At the HSE06 level, Cs2SnCl2I2 (I4/mmm) shows an atomic volume of 44 Å3/atom. According to PET-OMat-S (machine-learned potential), FeCo4Pd5 (Pmmm) has a B0 of 151 GPa. At the MACE-MPA-0 (machine-learned potential) level, LaNi4Ge2 (I4/mcm) shows a Voigt–Reuss–Hill shear modulus of 36.13 GPa, a polycrystalline Young's modulus (Hill) of 98.86 GPa, an elastic stiffness constant C11 of 184.0 GPa, an elastic stiffness constant C12 of 86.00 GPa, an elastic stiffness constant C13 of 90.47 GPa and an elastic stiffness constant C33 of 227.4 GPa. According to AM05, a (100)-oriented MgMnPd6 surface (I4mm) (9.7 Å thick film) has a work function of 4.5 eV. According to PBEsol, a (11-20)-oriented ordered Cd0.2Hg0.2Zn0.6Te surface (R3m) (4.4 Å thick film) has an electron affinity χ of 3.3 eV. According to r²SCAN, Ti4Ru5Ga (P4/mmm) has an atomic volume of 14 Å3/atom. According to r²SCAN+SOC, ZrTi2Nb6 (C2/m) has an atomic volume of 18 Å3/atom. According to HISS, a (11-20)-oriented CaAgF3 surface (R3c) (8.9 Å thick film) has a valence band maximum below the vacuum level of 7.7 eV. According to HSE06+D3, a 2D slab of InRhBr6 (C2) (2L) has a calculated smallest direct gap of 3.244 eV. According to LDA, N substituting for P (site 2 of 2) in GaAl5P3Sb3 (Pmm2) (1 in 6) (remark: doubtful: it includes the strain energy of another functional's geometry) has a substitution energy E_sub of -0.4 eV. According to r²SCAN, oxygen at the nitrogen position (ON) in ScZrN2 (R-3m) (substituted fraction x = 1/14) has a cell length a of 3.208 Å, a unit-cell edge length c of 15.75 Å, an average distance from the impurity site to the 6 nearest atoms of 2.320 Å and a relative change in mean atomic volume of -0.115 %. According to PET-OMat-S (machine-learned potential), a neutral native mercury interstitial (Hg_i) in Tl2HgSe2 (P2_1/c) (30 atoms per supercell, pure elements as reference) has a defect formation enthalpy ΔHf of 1.0 eV. According to r²SCAN, a neutral In-on-Te antisite in AgCuIn2Se2Te2 (C2) (32-atom cell) has an average outward breathing displacement of the defect's nearest neighbours of -0.066 Å and a largest atomic shift in the host crystal of 0.730 Å. At the r²SCAN level, a neutral native tin interstitial (Sn_i) in AuIn2Sn2Sb (R-3m) (cell size N_atoms = 24) (remark: doubtful: the cells may differ in a second way, such as a distortion that only some of them made, so their differences needn't come from the stated change) shows an electronic density of states near the Fermi level (within about 0.4 eV) of 0.408 states/eV per atom. According to vdW-DF-cx, ordered In0.5Ga0.5S (P6_3mc) has a calculated smallest direct gap of 1.075 eV. According to HSE06, a neutral vacant cobalt site (VCo) (site 1 of 3) in Co5Ge (Cmmm) (cell size N_atoms = 36) has an electronic density of states near the Fermi level (within about 0.4 eV) of 0.334 states/eV per atom, a spin polarisation near the Fermi level of -28.28 %, a total magnetic moment per cell of 49.81 μ_B and a max. atomic spin moment ms of 1.907 μ_B. As measured, In (I4/mmm) has a mean surface energy of 0.674 J/m² (high temperature, near melting point). At the PBEsol level, a (001)-oriented In surface (P4_132) (6.0 Å thick film) shows a surface energy of 0.4 J/m^2. According to r²SCAN, TaNb3Pt5 (Imm2) has a mean separation ⟨d⟩ between niobium and its 12 closest neighbors of 2.869 Å. At the r²SCAN level, germanium at the antimony position (GeSb) in Ti2SbS (R3m) (substituted fraction x = 1/16) shows an electronic density of states near the Fermi level (within about 0.4 eV) of 0.651 states/eV per atom. At the r²SCAN+SOC level, Sn substituting for Ga in Mg2Rh5GaB2 (P4/mbm) (1 in 4) shows an electronic density of states near the Fermi level (within about 0.4 eV) of 0.252 states/eV per atom. According to PBEsol, lead at the aluminum position (PbAl) in KAlSiO4 (I-4) (substituted fraction x = 1/4) has a total magnetic moment per cell of 1 μ_B and a max. atomic spin moment ms of 0.193 μ_B. According to LDA, W4SiSe7 (C2/m) (middle pair) (remark: doubtful: it includes the strain energy of another functional's geometry) has an energy change ΔE on forming the pair from isolated defects of -0.696 eV. According to r²SCAN, a (010)-oriented CrNiP surface (Pnma) (3.5 Å thick film) (remark: not the ground state) has a calculated VBM–CBM gap of 0.0 eV. According to PBEsol, a neutral vacant scandium site (VSc) in ScIr2In (P4/mmm) (cell size N_atoms = 32) has an electronic density of states near the Fermi level (within about 0.4 eV) of 0.437 states/eV per atom. According to PBEsol, the (101) surface of Ag3Cu7 (P4/mmm) (8.4 Å film) has a work function of 4.5 eV. At the PBEsol level, CuSn4 (Ccce) shows a B0 of 61 GPa. At the r²SCAN+rVV10 level, manganese at the titanium position (MnTi) (site 1 of 3) in ordered Hf0.5Ti1.5CN (P4mm) (substituted fraction x = 1/12) shows a substitution energy E_sub of 3.0 eV. According to r²SCAN, ScTaO4 (P2_1) has a cell length a of 5.021 Å, a cell parameter along the b axis of 5.070 Å, a unit-cell edge length c of 5.232 Å, a ρ of 7.329 g/cm3, a mean nearest-neighbour distance of 2.016 Å and a cell angle beta (conventional cell) of 99.49 degrees. According to BEEF-vdW, neutral interstitial boron (B_i) in Ta4VN5 (P-6m2) (cell size N_atoms = 40) has an electronic density of states near the Fermi level (within about 0.4 eV) of 0.203 states/eV per atom. According to PBEsol, a (100) slab of Ca3Mg2Al7 (about 14 Å thick, orientation given in the ordered crystal's axes, with cadmium in place of the outermost aluminum) (remark: doubtful: a label or description may not fit the structure that was computed) has an electronic density of states near the Fermi level (within about 0.2 eV) of 0.486 states/eV per atom. According to r²SCAN, the (11-20) surface of RuCo2Ag (P3m1) (5.3 Å film) has an electronic density of states near the Fermi level (within about 0.2 eV) of 0.821 states/eV per atom, a spin polarisation near the Fermi level of -41.34 % and a max. atomic spin moment ms of 2.142 μ_B. At the OFR2 level, Cd substituting for In in Mg4Ag3In (P4/mmm) (1 in 4) (remark: doubtful) shows an electronic density of states near the Fermi level (within about 0.4 eV) of 0.261 states/eV per atom.